Within mBJ, w-BN (+1.5% equibiaxial strain in (0001), other strain components zero) is found to have an electron effective mass of 0.45 m₀.
HfMoN₂ (#187) was studied in DFT-PBEsol, where its stiffness matrix element C13 equals 176.3 GPa, its stiffness matrix element C33 equals 665.9 GPa, its stiffness matrix element C44 equals 194.2 GPa, its Poisson's ratio (Voigt–Reuss–Hill average) equals 0.242, its polycrystalline P-wave velocity equals 7.008 km/s and its aggregate shear-wave velocity V_S equals 4.088 km/s.